When Sc4Ni3Al16 in P4/mmm is calculated with r²SCAN, the K_0 is 105 GPa.

When Mg6GaGe2 in Immm is calculated with GGA-PBEsol, the K_0 is 49 GPa.

We ran r2SCAN+rVV10 on pyrochlore Y2Hf2O7 in Fd-3m and found that its K_0 is 186 GPa.

When Y4NiAu3 in Pmm2 is calculated with r²SCAN, the K_0 is 88 GPa.

When TbFeB in Pnma is calculated with r²SCAN, the K_0 is 94 GPa.

We ran r2SCAN+rVV10 on Y2TeSe2 in Immm and found that its K_0 is 44 GPa.

When Ba2MgIr4Ge4 in Cmcm is calculated with r2SCAN+rVV10, the K_0 is 117 GPa.

We ran r²SCAN on Hg2ZnS3 in Cmc21 and found that its K_0 is 64 GPa.

We ran r2SCAN+rVV10 on BiAsO4 in P21/c and found that its K_0 is 100 GPa.

We ran r²SCAN on Ca2In5Bi in Pbam and found that its K_0 is 42 GPa.

When Y2B4C in Pbam is calculated with r²SCAN, the K_0 is 165 GPa.

When Na3NiO3 in P-1 is calculated with r2SCAN+U, the K_0 is 56 GPa.

When AgPN2 in I-42d is calculated with r²SCAN, the K_0 is 198 GPa.

We ran r²SCAN on Nb2Te4O13 in P-1 and found that its K_0 is 44 GPa.

When HfTiCN in R3m is calculated with r²SCAN, the K_0 is 264 GPa.

We ran r2SCAN+rVV10 on 1:2 ordered perovskite Ba3ZnTa2O9 and found that its K_0 is 158 GPa.